First-principles data

harmonic transition-state theory on r2SCAN+rVV10//rev-vdW-DF2 gives the reaction Ru(dmpd)2* → Ru(CH3C(CH)CHC(CH2)CH3)(dmpd)* + H* on Ru(0001) (dmpd: 2,4-dimethylpentadienyl) (remark: the same calculation in rev-vdW-DF2 missed its lab check on barriers) a log₁₀ of the forward rate constant kf (s⁻¹) at 200 °C of 11.9, a log₁₀ of the forward rate constant kf (s⁻¹) at 300 °C of 12.1, a log₁₀ of the forward rate constant kf (s⁻¹) at 400 °C of 12.3 and a log10 of the reverse rate coefficient in s⁻¹ per surface site at 300 °C, for unit coverages of the reacting species of -16.9. harmonic transition-state theory on optB88-vdW//rev-vdW-DF2 predicts that the reaction NiCp(NO)* + H* → Ni(NO)* + CpH* on Ni/Si-terminated NiSi(010) (axes b < a < c) (remark: the same calculation in rev-vdW-DF2 missed its lab check on barriers; the path may rise further; only an estimate, as no saddle converged) has a log₁₀(k1/s⁻¹), forward step, per site with θ = 1 for each adsorbed reactant, T = 200 °C of -1.8, a log₁₀(k1/s⁻¹), forward step, per site with θ = 1 for each adsorbed reactant, T = 300 °C of 0.8, a log₁₀(k1/s⁻¹), forward step, per site with θ = 1 for each adsorbed reactant, T = 400 °C of 2.6 and a log10 of the reverse rate coefficient in s⁻¹ per surface site at 300 °C, for unit coverages of the reacting species of -0.3.